Calculated properties

| Compound | Space group | experiment | Theory | Formation energy [eV per atom] |
|---|---|---|---|---|
| Li5Sc4TaIr4HgSn5 | I-4 | - | r2SCAN | -0.7 |
| ScCoSi3 | Cmmm | - | r2SCAN | -0.6 |
| BaCu2 | P6/mmm | - | r2SCAN | 0.0 |
| RbIn5Te8 | I-4m2 | - | r2SCAN+rVV10 | -0.5 |
| La2NiN2 | I4/mmm | - | r2SCAN | -1.3 |
| La8BiS7 | Fm-3m | - | r2SCAN | -2.2 |
| CuAgAsP3 | P21/c | - | r2SCAN+rVV10 | -0.1 |
| Rb5Li8Mg6H8F17 | Cmmm | - | r2SCAN+rVV10 | -2.5 |
| ScGe | Cmcm | - | r2SCAN | -0.9 |
| CsWReSiN6 | I41/a | - | r2SCAN | -0.5 |
| MnGe2O5 | Pnma | - | HSE06 | -1.7 |
| ordered Mg0.25Zn0.75Sb | P21 | - | r2SCAN | -0.1 |
| Zr2Nb2C3O | R-3m | - | r2SCAN | -1.3 |
| Pt3AuIn7Sn | R3m | - | r2SCAN+rVV10 | -0.5 |
| AlF3 | P6322 | AlF3 (hexagonal, R-3c): formation enthalpy = -1504.1 kJ/mol (298 K) | r2SCAN | -3.8 |
| Re3CoOs | Amm2 | - | r2SCAN | 0.0 |
| Ba2NiTeO6 | R-3m | - | r2SCAN+U | -2.2 |
| Li3Pt2 | R-3m | - | rev-vdW-DF2 | -0.5 |
| Li3Sr3La5O12 | Pm | - | HSE06 | -3.0 |
| Y5Sn2Se5 | I4/mmm | - | r2SCAN | -1.7 |
| Mg2TiS4 | Cmmm | - | rev-vdW-DF2 | -1.4 |
| HgGaAlGeAs4 | Pc | - | r2SCAN | -0.3 |
| La2NiHfO6 | P21/c | - | r2SCAN+U | -3.3 |
| Cu2Re3O9 | P6/mmm | - | r2SCAN | -1.2 |
| KSn3RuF3 | Pm-3m | - | r2SCAN+rVV10 | -1.7 |
| Ba8Fe7GaSi4O28 | P1 | - | r2SCAN+U | -2.7 |
| Ra2SiO4 | C2/m | - | r2SCAN | -3.1 |
| Bi2(CO3)3 | R3m | - | r2SCAN+rVV10 | -1.4 |
| CaGeSI | P-3m1 | - | r2SCAN+rVV10 | -1.4 |
| BeSiS3 | Cmc21 | - | HSE06+D3 | -0.8 |
| CaYCu2Sn2 | P3m1 | - | r2SCAN | -0.6 |
| Al6(C3H8N6)F20·2H2O | Fmm2 | - | r2SCAN+rVV10 | -2.3 |